- In-Ga-O in the amorphous phase (In:Ga at. ratio 1:2), O atom (bonded to 3 Ga; 3.69 Å from the defect) at an O vacancy with one H 3.4 Å away (charge +1; as H on metal; the missing O was bonded to 1 In and 3 Ga; the metals nearest to the vacant site are Ga at 1.8 Å, Ga at 2.0 Å, Ga at 2.2 Å, In at 2.7 Å and Ga at 3.3 Å): DFT-r2SCAN (remark: such values missed their lab check; a learned potential made the glass) quadrupole coupling C_Q of ¹⁷O 5.27 MHz, field-gradient asymmetry η 0.43
- amorphous In-Ga oxide (In:Ga = 2:1), O atom (bonded to 4 In; 2.38 Å from the defect) at an O vacancy (charge +2; the missing O was bonded to 4 In; nearest metals In at 2.1 Å, In at 2.2 Å, In at 2.4 Å, In at 2.7 Å and In at 3.2 Å): DFT-r2SCAN (remark: such values missed their lab check; a learned potential made the glass) quadrupole coupling C_Q of ¹⁷O 1.72 MHz, field-gradient asymmetry η 0.34
- amorphous oxide with a metal composition of In:Ga:Zn = 2:1:1, O atom (bonded to 2 In and 1 Ga at 1.81 to 2.17 Å), defect-free, melt-quenched sample 8: r²SCAN with semicore states (remark: such values missed their lab check; a learned potential made the glass) quadrupole coupling C_Q of ¹⁷O 4.64 MHz
- In-Zn-O in the amorphous phase (In:Zn at. ratio 1:5), O atom (neighbours Zn at 2.07 Å (which has 3 O), Zn at 2.11 Å (5 O), Zn at 2.11 Å (4 O), Zn at 2.14 Å (4 O), In at 2.24 Å (6 O); 2.58 Å from the defect) at an O vacancy (charge 0; the missing O was bonded to 4 Zn; nearest metals Zn at 1.7 Å, Zn at 1.7 Å, Zn at 1.8 Å, Zn at 2.4 Å and Zn at 3.2 Å): HSE06 on r²SCAN geometries (remark: such values missed their lab check; a learned potential made the glass) quadrupole coupling C_Q of ¹⁷O -1.75 MHz, field-gradient asymmetry η 0.64
- In-Ga-O in the amorphous phase (In:Ga at. ratio 1:1), O atom (bonded to 1 In and 2 Ga; 3.81 Å from the defect) at an O vacancy (charge +2; the missing O was bonded to 3 In and 1 Ga; nearest metals In at 2.0 Å, In at 2.1 Å, Ga at 2.3 Å, In at 2.5 Å and Ga at 3.3 Å): HSE06 on r²SCAN geometries (remark: such values missed their lab check; a learned potential made the glass) quadrupole coupling C_Q of ¹⁷O 4.73 MHz
- Ga-Zn-O in the amorphous phase (Ga:Zn at. ratio 1:5), O atom (of a hydroxyl; neighbours Zn at 1.99 Å (which has 4 O), Zn at 2.00 Å (5 O), Zn at 2.07 Å (5 O); H at 1.008 Å; 1.01 Å from the defect) at interstitial H (charge +1; as a hydroxyl; nearest metals Zn at 2.4 Å, Zn at 2.5 Å, Zn at 2.5 Å, Zn at 2.6 Å and Zn at 2.8 Å): DFT-r2SCAN (remark: such values missed their lab check; a learned potential made the glass; includes a lasting rearrangement of the glass) quadrupole coupling C_Q of ¹⁷O -3.81 MHz, field-gradient asymmetry η 0.34
- amorphous oxide with a metal composition of In:Ga:Zn = 3:1:1, O atom (bonded to 3 In; 3.78 Å from the defect) at interstitial H (charge -1; as H on metal; nearest metals In at 1.8 Å, In at 2.3 Å, In at 2.7 Å, In at 3.0 Å and Ga at 3.2 Å): DFT-r2SCAN (remark: such values missed their lab check; a learned potential made the glass; usually not the lowest form at this charge) quadrupole coupling C_Q of ¹⁷O 5.61 MHz, field-gradient asymmetry η 0.34
- amorphous oxide with a metal composition of In:Ga:Zn = 2:3:1, O atom (bonded to 1 In and 2 Ga; to 1 In, 1 Ga and 1 Zn without the defect; 3.20 Å from the defect) at interstitial H (charge +1; as a hydroxyl; nearest metals Ga at 2.5 Å, In at 2.6 Å, Zn at 2.7 Å, In at 2.8 Å and Ga at 2.8 Å): HSE06 on r²SCAN geometries (remark: such values missed their lab check; a learned potential made the glass) quadrupole coupling C_Q of ¹⁷O 3.92 MHz
- In2O3 in the amorphous state, O atom (bonded to 4 In; 2.91 Å from the defect) at interstitial H (charge -1; as a hydroxyl; nearest metals In at 2.5 Å, In at 2.6 Å, In at 2.7 Å, In at 2.8 Å and In at 2.9 Å): DFT-r2SCAN (remark: such values missed their lab check; a learned potential made the glass; it may ionize in a larger cell; metals trap two of the electrons, and in HSE06 such forms are almost never as stable as charge +1; includes a lasting rearrangement of the glass) quadrupole coupling C_Q of ¹⁷O 1.67 MHz, field-gradient asymmetry η 0.87
- amorphous oxide with a metal composition of In:Ga:Zn = 1:1:2, O atom (bonded to 1 Ga and 2 Zn; 3.23 Å from the defect) at an O vacancy holding one H (charge -1; as H on metal; the missing O was bonded to 1 Ga and 2 Zn; nearest metals Zn at 1.6 Å, Ga at 1.7 Å, Zn at 2.1 Å, Zn at 3.2 Å and Ga at 3.3 Å): LAK on r²SCAN geometries (remark: such values missed their lab check; a learned potential made the glass; it may ionize in a larger cell; metals trap two of the electrons, and in HSE06 such forms are almost never as stable as charge +1) quadrupole coupling C_Q of ¹⁷O 4.33 MHz
- In-Ga-O in the amorphous phase (In:Ga at. ratio 1:5), O atom (bonded to 2 In and 1 Ga at 1.88 to 2.20 Å), defect-free, melt-quenched sample 6: r²SCAN with semicore states (remark: such values missed their lab check; a learned potential made the glass) quadrupole coupling C_Q of ¹⁷O 6.18 MHz
- amorphous Ga-Zn oxide (Ga:Zn = 1:1), O atom (bonded to 1 Ga and 3 Zn; 3.54 Å from the defect) at interstitial H (charge +1; as a hydroxyl; nearest metals Zn at 2.3 Å, Ga at 2.3 Å, Zn at 2.4 Å, Ga at 2.6 Å and Ga at 2.6 Å): HSE06 on r²SCAN geometries (remark: such values missed their lab check; a learned potential made the glass) quadrupole coupling C_Q of ¹⁷O 3.01 MHz
- amorphous oxide with a metal composition of In:Ga:Zn = 2:1:3, O atom (bonded to 1 In and 2 Ga; 3.00 Å from the defect) at an O vacancy holding one H (charge -1; as H on metal; the missing O was bonded to 2 In and 1 Ga; nearest metals Ga at 2.0 Å, In at 2.4 Å, In at 2.4 Å, Zn at 3.1 Å and Ga at 3.1 Å): DFT-r2SCAN (remark: such values missed their lab check; a learned potential made the glass; it may ionize in a larger cell; metals trap two of the electrons, and in HSE06 such forms are almost never as stable as charge +1; includes a lasting rearrangement of the glass) quadrupole coupling C_Q of ¹⁷O 3.22 MHz, field-gradient asymmetry η 0.69
- amorphous oxide with a metal composition of In:Ga:Zn = 4:1:1, O atom (of a hydroxyl; neighbours In at 2.21 Å (which has 5 O), In at 2.39 Å (5 O), In at 2.41 Å (5 O); H at 0.968 Å; 0.97 Å from the defect) at interstitial H (charge -1; as a hydroxyl; nearest metals In at 2.6 Å, In at 2.7 Å, In at 2.7 Å, In at 2.7 Å and In at 2.7 Å): LAK on r²SCAN geometries (remark: such values missed their lab check; a learned potential made the glass; the structure isn't a minimum in HSE06; it may ionize in a larger cell; metals trap two of the electrons, and in HSE06 such forms are almost never as stable as charge +1) quadrupole coupling C_Q of ¹⁷O -7.24 MHz, field-gradient asymmetry η 0.49
- Ga-Zn-O in the amorphous phase (Ga:Zn at. ratio 2:1), O atom (bonded to 2 Ga at 1.78 to 1.81 Å), defect-free, melt-quenched sample 4: r²SCAN with semicore states (remark: such values missed their lab check; a learned potential made the glass) quadrupole coupling C_Q of ¹⁷O -4.69 MHz
- In-Zn-O in the amorphous phase (In:Zn at. ratio 1:2), O atom (bonded to 1 In and 3 Zn; 2.90 Å from the defect) (the higher in coupling of 2 such) at an O vacancy holding two H (charge +2; as one H on metal and a hydroxyl; the missing O was bonded to 1 In and 3 Zn; nearest metals Zn at 1.9 Å, Zn at 2.0 Å, In at 2.2 Å, Zn at 2.2 Å and Zn at 2.8 Å): DFT-r2SCAN (remark: such values missed their lab check; a learned potential made the glass) quadrupole coupling C_Q of ¹⁷O -1.30 MHz, field-gradient asymmetry η 0.18